{"compound": "wurtzite GaN", "space_group": "P63mc", "system": "Mn on Ga's site next to a vacancy of Ga, charge -3, spin 2, about Cs symmetry, nucleus: Ga with 4 N at 1.92 to 1.96 Å, 3.24 Å from the atom with the most spin, mean of 2 alike", "method": "PBEsol on HSE06 geometries", "remark": "may be spin-contaminated; the isotropic part lacks core polarization", "Fermi contact term for ⁶⁹Ga [MHz]": 14.0, "⁶⁹Ga anisotropic hyperfine parameter b (A∥ = a + 2b) [MHz]": 0.65}